Simulation summary

DFT (r2SCAN) run on Ag₂Zn₂F₇ (Fd3̄m) finished: interband ε2 at 3 eV = 0.30, interband ε2 at 5 eV = 0.61
DFT (r2SCAN) run on Ba2Au5Ga5 (Amm2) finished: interband ε2 at 0.5 eV = 48, interband ε2 at 0.75 eV = 48, interband ε2 at 1 eV = 35, interband ε2 at 1.25 eV = 34, interband ε2 at 1.5 eV = 34, interband ε2 at 2 eV = 25
DFT (r2SCAN) run on Y₄GaPS₂ (P2/m) finished: interband ε2 at 3 eV = 7.7, interband ε2 at 5 eV = 6.6
DFT (r2SCAN) run on Fe₂Pt (P6₃/mmc) finished: interband ε2 at 3 eV = 20, interband ε2 at 5 eV = 6.5
DFT (r2SCAN) run on HfMn₂Al₅ (I4/mmm) finished: interband ε2 at 3 eV = 17, interband ε2 at 5 eV = 11
DFT (r2SCAN) run on Pt3CuZn2 (P4/mmm) finished: interband ε2 at 3 eV = 11, interband ε2 at 5 eV = 5.6
DFT (r2SCAN) run on Rh₄Cu₅ (I4/mmm) finished: interband ε2 at 3 eV = 13, interband ε2 at 5 eV = 5.1
DFT (r2SCAN) run on CaHfRh₄Si₄ (P4/mmm) finished: interband ε2 at 3 eV = 12, interband ε2 at 5 eV = 7.5